Formula	Symmetry	Case	Functional	Result
CuSe₃I	#53	Hᵢ	r2SCAN+rVV10, against HSE06's band edges	donor CTL below the CB minimum 0.81 eV; interstitial hydrogen acceptor energy EA − EV 1.15 eV; deepest defect level measured from the nearest band edge 0.81 eV
Li₂MgO₂	#164	Li(Mg)	r2SCAN, against HSE06's band edges	donor CTL below the CB minimum 6.82 eV; defect acceptor level above the valence band edge 1.39 eV; deepest defect level measured from the nearest band edge 1.39 eV
caesium antimony bromide	#164	Hᵢ	r2SCAN+rVV10, against HSE06's band edges	donor CTL below the CB minimum 1.41 eV; interstitial hydrogen acceptor energy EA − EV 0.98 eV; deepest defect level measured from the nearest band edge 0.98 eV
lithium hexachlorohafnate	#162	S(Cl)	r2SCAN+rVV10, against HSE06's band edges	donor CTL below the CB minimum 3.24 eV; EA − EV 2.33 eV; deepest defect level measured from the nearest band edge 2.33 eV